formula & space group & case & functional & ε$_s$ & observed \\
\hline
CaF2 & Fm-3m & +3% uniaxial strain along [001] & PBEsol & 8 & unstrained CaF2 (Fm-3m): static permittivity = 6.8 (at 100 kHz) \\